Simulation summary

According to RPBE//rev-vdW-DF2, the reaction Ir(MeCp)(cod)* → Ir(cyclo[CCH2CH2CHCHCH2CH2CH])(MeCp)* + H* on Ir(111) precovered with 5.0 O per nm² (1.61 nm² cell, cod: 1,5-cyclooctadiene) (remark: any barrier to entering the layer is left out) has a transition-state energy relative to the gas-phase reactant of 1.57 eV. According to r²SCAN+rVV10//rev-vdW-DF2, the reaction HCHO* → HCO* + H* on Mo(110) precovered with 12.5 CO per nm² (1.12 nm² cell) (remark: the same calculation in rev-vdW-DF2 missed its lab check on clean surfaces' barriers; the barrier may be too high, as the path starts above the reactants' lowest state; any barrier to entering the layer is left out) has a transition-state energy relative to the gas-phase reactant of -0.93 eV. At the r²SCAN+rVV10//rev-vdW-DF2 level, the formation of CH3CH(CH2)OH* and H* from CH3CH(CH3)OH* on the Rh(111) slab with EtCp preadsorbed at a surface density of 1.9 nm⁻² (A = 1.57 nm²) (remark: the same calculation in rev-vdW-DF2 missed its lab check on clean surfaces' barriers; any barrier to entering the layer is left out; the slab's lower magnetic state isn't used) shows a transition-state energy relative to the gas-phase reactant of -0.05 eV. At the RPBE//rev-vdW-DF2 level, the reaction Ru(EtCp)(dmpd)* → Ru(dmpd)* + (EtCp)* on Ru(0001) precovered with 7.5 CO per nm² (1.59 nm² cell, dmpd: 2,4-dimethylpentadienyl) (remark: a lower path may have been missed; any barrier to entering the layer is left out; the saddle is mainly another motion than the bond's breaking) shows a transition-state energy relative to the gas-phase reactant of 2.69 eV.